Calculated properties

formula & symmetry & method & absorption of a small sphere in water (400 to 700 nm) [μm²/μm³] & absorption of a small sphere in water (700 to 1350 nm) [μm²/μm³] \\
\hline
orthorhombic BaCaAuTe$_3$ & Cmcm & r2SCAN+rVV10 & 3.3 & 13 \\
cubic InBi & F$\bar{4}$3m & r2SCAN+rVV10 & 11 & 4.9 \\
PtTe2 & R-3m & r2SCAN+rVV10 & 14 & 4.2 \\
cubic Ba$_2$NpRuO$_6$ & Fm$\bar{3}$m & r2SCAN+U & 2.5 & 13 \\
triclinic Mg$_4$In$_3$Bi$_2$ & P$\bar{1}$ & r2SCAN+rVV10 & 8.7 & 2.1 \\
cubic Rh$_2$CuBi & Fm$\bar{3}$m & DFT (r2SCAN) & 16 & 5.5 \\
Hf2PdCu3Al2 & P-4m2 & DFT (r2SCAN) & 17 & 6.0 \\
monoclinic La$_2$C$_2$Te & C2/c & DFT (r2SCAN) & 19 & 9.4 \\
tetragonal Ti$_8$Nb & I4/mmm & DFT (r2SCAN) & 14 & 5.1 \\
rhombohedral PaHCl & R$\bar{3}$m & r2SCAN+rVV10 & 18 & 7.5 \\
tetragonal ZrPt$_9$Sb$_2$ & P4/mmm & DFT (r2SCAN) & 9.3 & 3.2 \\
orthorhombic MoRu$_3$ & Imm2 & DFT (r2SCAN) & 6.3 & 2.8 \\
tetragonal La$_4$ZnGa$_3$ & I4/mmm & DFT (r2SCAN) & 16 & 3.8 \\
La & P6/mmm & DFT (r2SCAN) & 14 & 3.6 \\
tetragonal FeRh$_2$Pt & I$\bar{4}$m2 & DFT (r2SCAN) & 8.1 & 2.5 \\
cubic Ca$_3$Mg & Pm$\bar{3}$m & DFT (r2SCAN) & 66 & 5.4 \\